Calculated properties

Formula, Space group, Method, Result
nickel iridium selenide NiIrSe₄, C2/m, r2SCAN+rVV10, imaginary part of the interband dielectric function at 3 eV 12; imaginary part of the interband dielectric function at 5 eV 5.0
Sc₃Au₂Ga₄ intermetallic, C2/m, r2SCAN, imaginary part of the interband dielectric function at 0.5 eV 43; imaginary part of the interband dielectric function at 0.75 eV 28; imaginary part of the interband dielectric function at 1 eV 40; imaginary part of the interband dielectric function at 1.25 eV 33; imaginary part of the interband dielectric function at 1.5 eV 28; imaginary part of the interband dielectric function at 2 eV 18
RbZn₁₃ intermetallic, Fm-3c, r2SCAN, imaginary part of the interband dielectric function at 0.5 eV 28; imaginary part of the interband dielectric function at 0.75 eV 72; imaginary part of the interband dielectric function at 1 eV 71; imaginary part of the interband dielectric function at 1.25 eV 79; imaginary part of the interband dielectric function at 1.5 eV 53; imaginary part of the interband dielectric function at 2 eV 32
Sr2Ag6Sn, P-3m1, r2SCAN, imaginary part of the interband dielectric function at 0.5 eV 65; imaginary part of the interband dielectric function at 0.75 eV 74; imaginary part of the interband dielectric function at 1 eV 33; imaginary part of the interband dielectric function at 1.25 eV 31; imaginary part of the interband dielectric function at 1.5 eV 24; imaginary part of the interband dielectric function at 2 eV 15
CrCoAl₅ intermetallic, P4/mmm, r2SCAN, imaginary part of the interband dielectric function at 0.5 eV 30; imaginary part of the interband dielectric function at 0.75 eV 27; imaginary part of the interband dielectric function at 1 eV 23; imaginary part of the interband dielectric function at 1.25 eV 21; imaginary part of the interband dielectric function at 1.5 eV 21; imaginary part of the interband dielectric function at 2 eV 17
Hf2Pt9Sn, P4/mmm, r2SCAN, imaginary part of the interband dielectric function at 3 eV 25; imaginary part of the interband dielectric function at 5 eV 10
Pd₄AuZn₅ intermetallic, P4/mmm, r2SCAN, imaginary part of the interband dielectric function at 0.5 eV 70; imaginary part of the interband dielectric function at 0.75 eV 31; imaginary part of the interband dielectric function at 1 eV 19; imaginary part of the interband dielectric function at 1.25 eV 10; imaginary part of the interband dielectric function at 1.5 eV 7.5; imaginary part of the interband dielectric function at 2 eV 6.8
Ba2AcPaN4, P2/m, r2SCAN, imaginary part of the interband dielectric function at 0.5 eV 0.39; imaginary part of the interband dielectric function at 0.75 eV 1.4; imaginary part of the interband dielectric function at 1 eV 2.1; imaginary part of the interband dielectric function at 1.25 eV 2.3; imaginary part of the interband dielectric function at 1.5 eV 2.3; imaginary part of the interband dielectric function at 2 eV 2.5
LaAgAu intermetallic, Pmma, r2SCAN, imaginary part of the interband dielectric function at 0.5 eV 68; imaginary part of the interband dielectric function at 0.75 eV 47; imaginary part of the interband dielectric function at 1 eV 39; imaginary part of the interband dielectric function at 1.25 eV 31; imaginary part of the interband dielectric function at 1.5 eV 18; imaginary part of the interband dielectric function at 2 eV 7.9
HfNbGe, I4/mmm, r2SCAN, imaginary part of the interband dielectric function at 0.5 eV 37; imaginary part of the interband dielectric function at 0.75 eV 36; imaginary part of the interband dielectric function at 1 eV 34; imaginary part of the interband dielectric function at 1.25 eV 28; imaginary part of the interband dielectric function at 1.5 eV 25; imaginary part of the interband dielectric function at 2 eV 23
LiAu6In, P-6m2, r2SCAN, imaginary part of the interband dielectric function at 0.5 eV 74; imaginary part of the interband dielectric function at 0.75 eV 60; imaginary part of the interband dielectric function at 1 eV 55; imaginary part of the interband dielectric function at 1.25 eV 25; imaginary part of the interband dielectric function at 1.5 eV 16; imaginary part of the interband dielectric function at 2 eV 7.1
Mg₂Pt₉Sn intermetallic, P4/mmm, r2SCAN, imaginary part of the interband dielectric function at 0.5 eV 63; imaginary part of the interband dielectric function at 0.75 eV 45; imaginary part of the interband dielectric function at 1 eV 30; imaginary part of the interband dielectric function at 1.25 eV 26; imaginary part of the interband dielectric function at 1.5 eV 31; imaginary part of the interband dielectric function at 2 eV 35
Cr₂GeC MAX phase, P6₃/mmc, r2SCAN, imaginary part of the interband dielectric function at 0.5 eV 33; imaginary part of the interband dielectric function at 0.75 eV 27; imaginary part of the interband dielectric function at 1 eV 32; imaginary part of the interband dielectric function at 1.25 eV 26; imaginary part of the interband dielectric function at 1.5 eV 27; imaginary part of the interband dielectric function at 2 eV 20
NiPd, Cmcm, r2SCAN, imaginary part of the interband dielectric function at 3 eV 12; imaginary part of the interband dielectric function at 5 eV 5.0
magnesium silver germanide Mg₂AgGe₂, P4/mbm, r2SCAN, imaginary part of the interband dielectric function at 3 eV 17; imaginary part of the interband dielectric function at 5 eV 5.5
Y₅RuIr₂ intermetallic, Pbam, r2SCAN, imaginary part of the interband dielectric function at 0.5 eV 47; imaginary part of the interband dielectric function at 0.75 eV 43; imaginary part of the interband dielectric function at 1 eV 35; imaginary part of the interband dielectric function at 1.25 eV 29; imaginary part of the interband dielectric function at 1.5 eV 23; imaginary part of the interband dielectric function at 2 eV 21